Simulation summary

According to r2SCAN, In2SnSe5 [P1] (remark: signs depend on the cell's orientation) has a nonlinear optical coefficient d14 of -21.2 pm/V, a nonlinear optical coefficient d32 of -15.9 pm/V, a nonlinear optical coefficient d12 of 8.70 pm/V and a nonlinear optical coefficient d33 of -5.69 pm/V.